With r2SCAN, we obtain for a (Ga2Al)≡N• dangling bond near the Si3N4/polar Al0.25Ga0.75N interfaces (1.0 Å into the Al0.25Ga0.75N from interface 2, the N face, (000-1), of Al0.25Ga0.75N against Si3N4, total charge +1, reaction: N-H + H on an anion → bare N + H2) (remark: one path at one site in one model; the bonds that change differ from those named; the end was held apart, and is no minimum; a lower spin state wasn't relaxed; not checked against measurements) an energy of the final configuration relative to an isolated uncharged dangling bond, H2 in vacuum and a hole at the valence-band maximum of Al0.25Ga0.75N of -0.56 eV.